First-principles data

carbon (Fd-3m, #227), tensile axis ∥ [210], all other σij = 0; r2SCAN (remark: past the first instability in r2SCAN); transverse strain ε⊥ orthogonal to [001] and the load under an applied tensile strain of 20% -0.2 %; transverse strain ε⊥ orthogonal to [001] and the load under an applied tensile strain of 22.5% -0.1 %; transverse strain ε⊥ orthogonal to [001] and the load under an applied tensile strain of 25% -0.1 %; transverse strain ε⊥ orthogonal to [001] and the load under an applied tensile strain of 27.5% -0.1 %; transverse strain ε⊥ orthogonal to [001] and the load under an applied tensile strain of 30% -0.1 %
β-Si3N4(0001) with 6.0 NH2 and 6.0 NH per nm², Ga atom (in C2H6Ga; bonded to 2 C, and to N of the surface) of the adsorbed product of the step N-H* + GaMe3 → N-GaMe2* + CH4, coverage 0.67 per nm²; r²SCAN on r²SCAN+rVV10 geometries (remark: the product may have lower forms); net Bader charge of the gallium atom in the ground state 1.35 e; final-state Bader charge of Ga, including the core-hole charge 1.59 e; ΔN_Bader of the adsorbate (core-hole state minus ground state, overestimates charge transfer) 0.32
Nb substituted at the Ti position in non-crystalline TiN, site average; PBEsol on r²SCAN geometries (remark: not checked against measurements; a learned potential made the glass); ΔE_sub, reference: bulk Nb, bulk Ti 1.01 eV
gas-phase reaction Ru(CO)4(PMe3) → Ru(CO)4 + PMe3; a collision-limit estimate on CCSD(T)//PBE0-D3(BJ) (remark: not checked against measurements); log₁₀ of the upper-bound high-pressure-limit rate coefficient in s⁻¹ at 200 °C -1.2; log₁₀ of the upper-bound high-pressure-limit rate coefficient in s⁻¹ at 300 °C 2.4; log₁₀ of the upper-bound high-pressure-limit rate coefficient in s⁻¹ at 400 °C 5.0
the gas-phase ion-pair formation e⁻ + GeH3(NiPr2) → GeH2(NiPr2)⁺ + H⁻ + e⁻; ωB97M-V//ωB97X-D3(BJ) (remark: not checked against measurements); minimum energy thermochemically required for the reaction at 0 K 8.73 eV
reaction IrCl* → Ir* + Cl* on Ir(111) precovered with 7.8 CO per nm², slab area 1.03 × 10⁻¹⁴ cm² per cell; r²SCAN+rVV10//rev-vdW-DF2 (remark: the same calculation in rev-vdW-DF2 missed its lab check on clean surfaces' barriers; the layer rearranges into a higher form than its reference, and a lower one may exist); energy barrier for the surface reaction from the adsorbed initial state 1.32 eV; reverse activation energy relative to the separately adsorbed products 0.56 eV; TS energy shift, covered minus clean surface, gas-referenced 0.86 eV
substitutional N on the O site in amorphous In-Zn-O (In:Zn = 1:2), site average; r2SCAN (remark: a learned potential made the glass; not checked against measurements, and a related check on crystals missed); charge-state transition level (+1/−1) referenced to the VBM 0.64 eV
amorphous InGaZnO4 of low density (5.24 g/cm³), Zn atom (bonded to 4 O; 3.58 Å from the defect) at an O vacancy holding one H (charge +1; as H on metal; the missing O was bonded to 1 Ga and 2 Zn; nearest metals Ga at 1.9 Å, Zn at 2.1 Å, Zn at 2.2 Å, Zn at 3.0 Å and Ga at 3.0 Å); r2SCAN (remark: such values missed their lab check; a learned potential made the glass; includes a lasting rearrangement of the glass); electric quadrupole interaction constant C_Q(⁶⁷Zn) -14.9 MHz; electric field gradient asymmetry parameter 0.74
SiO2 glass, reaction Si-O + CH3OH → Si-OCH3 + H-O of one molecule with one Si-O bond, one site chosen for a low-lying TS, d(Si–O) = 1.63 Å, ∠Si–O–Si = 125°, 4 O on the attacked Si, 2 Si on the leaving O; r²SCAN+rVV10 (remark: this method missed its lab check on reaction energies; a learned potential made the glass); change in Gibbs free energy on reaction at 1 bar per gaseous species and 25 °C -0.16 eV; change in Gibbs free energy on reaction at 1 bar per gaseous species and 400 °C 0.45 eV; change in Gibbs free energy on reaction at 1 bar per gaseous species and 900 °C 1.23 eV
Mo(110)-supported Sb4 cluster, lowest in energy among the heaped or upright isomers; r²SCAN+rVV10; minimum Sb-Sb interatomic distance in the cluster 2.63 Å; shortest bond length to surface Mo 2.71 Å; cluster charge by Bader (QTAIM) partitioning -0.76 e; net Hirshfeld spin moment of the cluster 0.0 Bohr magnetons; adhesion energy relative to the free cluster frozen in its supported geometry (positive = bound) 7.96 eV
self-supporting (101)-cut sheet of tetragonal anatase (I41/amd) TiO2 made up of 4 layers of cations, (2×1) surface cell, 2 × (O → NH) substitution per face per 39 Å²; PBEsol on r²SCAN+rVV10 geometries (remark: not checked against measurements; these methods wrongly put other TiO2 phases below rutile); energy relative to the bulk rutile (P42/mnm) phase and free NH3 and H2O at 0 K 327.2 meV per cation; parent-crystal energy referenced to the bulk P42/mnm rutile phase -63.4 meV per cation
Y-doped layered hexagonal GaN (41.7% of cation sites, layers held flat), fully relaxed Ga28Y20N48 supercell, one special quasi-random structure; r²SCAN+rVV10; effective coordination number (ECN) of Ga 3.7; mean Ga bond length 1.993 Å; effective coordination number (ECN) of Y 4.6; mean Y bond length 2.276 Å; effective coordination number (ECN) of N 3.6; mean N bond length 2.072 Å
PH adsorbed on the Cu(111) surface; rev-vdW-DF2; shortest interfacial P–Cu bond, adsorbate P to surface Cu 2.20 Å; P–H bond length in the adsorbate 1.43 Å
gaseous SrO, name: strontium monoxide; ωB97X-D3(BJ); Hirshfeld atomic charge of Sr 0.80 e; Hirshfeld atomic charge of O -0.80 e
ruthenium (P6_3/mmc, #194), Cl_{i}; PBEsol + defect scattering theory; orientationally averaged specific residual resistivity (dilute limit) 9.01 μΩ cm per at.%
HfSiO4 glass, reaction Hf-O + HCl → Hf-Cl + H-O of one molecule with one Hf-O bond, at one representative 2.11 Å Hf–O bond, attacked Hf coordinated by 6 O, leaving O by 1 Si and 2 Hf at 92° and 135° to that bond; transition-state theory on r²SCAN+rVV10 (remark: not checked against measurements; a learned potential made the glass; the search is unsure in glasses with a metal; the attacked bond doesn't fully break; no tunnelling or back reaction); log10 of the first-order rate constant in s⁻¹ at 400 °C for a molecule adjacent to the bond 12.9; lg r at 400 °C (reaction frequency r per bond in s⁻¹, gas uptake equilibrated at 1 bar) -2.6; log10 of the first-order rate constant in s⁻¹ at 900 °C for a molecule adjacent to the bond 13.1; lg r at 900 °C (reaction frequency r per bond in s⁻¹, gas uptake equilibrated at 1 bar) 1.0
nickel monosilicide (Pnma, #62), cleavage along the (010) plane, isostructural with MnP, b axis shortest and c longest, split between layers 1.67 Å apart to expose nickel and silicon on each face; r2SCAN; decohesion energy without relaxation at a separation of 1.4 Å beyond the equilibrium interplanar spacing 3.289 J m-2; decohesion energy without relaxation at a separation of 1.9 Å beyond the equilibrium interplanar spacing 3.834 J m-2; decohesion energy without relaxation at a separation of 2.6 Å beyond the equilibrium interplanar spacing 4.132 J m-2; decohesion energy without relaxation at a separation of 3.6 Å beyond the equilibrium interplanar spacing 4.244 J m-2; ideal work of separation (rigid, fully separated) 4.284 J m-2
Al(Me-amd)I2 adsorbed on Al/Ni-terminated NiAl(110), Me-amd: N,N'-dimethylacetamidinate; detailed balance with unit sticking on rev-vdW-DF2 (remark: this method missed its lab check on binding energies; some starts fell apart, so it may be short-lived); log10 k_des (s⁻¹) at 200 °C 2.8; log10 k_des (s⁻¹) at 300 °C 5.9; log10 k_des (s⁻¹) at 400 °C 8.0
Cd-doped layered hexagonal ZnO (4.17% of cation sites, layers held flat), fully relaxed Zn46Cd2O48 supercell, one special quasi-random structure; HSE06 on r²SCAN+rVV10 geometries (remark: not checked against measurements); ΔE_VBM with respect to the wurtzite phase (aligned at anion sites) -0.13 eV; CBO with respect to the wurtzite phase (anion-aligned, positive if higher than in wurtzite) 0.04 eV
pair of neutral Te and Au atoms in vacuum, head-on impact, CM-frame energies, lowest electronic state obtained; scalar-relativistic r²SCAN (remark: not checked against measurements); minimum interatomic separation R_min in a collision at 1 eV 1.972 Å; minimum interatomic separation R_min in a collision at 3 eV 1.895 Å; minimum interatomic separation R_min in a collision at 10 eV 1.737 Å; minimum interatomic separation R_min in a collision at 30 eV 1.533 Å; minimum interatomic separation R_min in a collision at 100 eV 1.274 Å; minimum interatomic separation R_min in a collision at 300 eV 1.028 Å
gaseous Ni(allyl)2, name: bis(allyl)nickel; binary-encounter-Bethe (BEB) theory on Hartree-Fock orbitals with an ωB97M-V threshold (remark: not checked against measurements; Hartree-Fock's electronic state may differ from DFT's); peak electron-impact TICS 17.2 Å²; electron energy at the peak of the ionisation cross section 80 eV
intermediate species in the vapor-phase ligand exchange of InF3 with Al(CH3)2Cl producing InClF2 and Al(CH3)2F, spin multiplicity 1, containing both the breaking and the forming bonds; ωB97X-D3(BJ); In–F distance (bond broken in the reaction) 2.12 Å; MBO(In–F) for the bond broken during the reaction 0.33; Al–Cl distance (bond broken in the reaction) 2.40 Å; MBO(Al–Cl) for the bond broken during the reaction 0.53; r(In–Cl) for the bond made in the reaction 2.40 Å; bond order (Mayer) of the In–Cl bond formed on going from reactants to products 0.61
silicon carbide (P6_3mc, #186), N_Si substitutional defect at a (0001) double Shockley SF (DSSF) with (6,2) stacking, 4H, Zhdanov indices toward the Si-face, defect charge +1, vs. its bulk cubic site on the low-energy side of the polar SF; PBEsol on rescaled r²SCAN geometries (VASP) (remark: not checked against measurements; uncertain by about 0.01 eV from the potential step across the fault); relative energy of the site in a cubic-stacked layer 0.9 Å from the fault centre towards the anion-terminated face 0.115 eV; E_site at d = 1.6 Å from the fault center (cation-face side, cubic layer) 0.181 eV; relative energy of the site in a cubic-stacked layer 3.5 Å from the fault centre towards the anion-terminated face 0.060 eV
gas-phase dissociative electron attachment e⁻ + Si(allyl)F3 → Si(allyl)F2 + F⁻; B2GP-PLYP-D3(BJ)//ωB97X-D3(BJ) (remark: not checked against measurements); minimum energy thermochemically required for the reaction at 0 K 3.44 eV